Bi₃SbTeSe₅, two-dimensional (2D) nanosheet
functional: SevenNet-l3i5 (machine-learned potential)
energy of mixing from Bi3SbTe6 and Bi3SbSe6 as such sheets: 16.18 meV/atom